Calculated properties

With r2SCAN meta-GGA, we obtain for Au4 In1 Sc2 Zn1 (R-3m, #166) a bulk modulus B_0 of 117 GPa.

With r2SCAN meta-GGA, we obtain for Y6Ag5In (Cmmm) a bulk modulus B_0 of 70 GPa.

Calculations on Ir1 Mg1 O6 Y2 (P21/c, #14) with r2SCAN meta-GGA yield a bulk modulus B_0 of 181 GPa.

With r2SCAN meta-GGA, we obtain for NaCaLaF6 (P3) a bulk modulus B_0 of 79 GPa.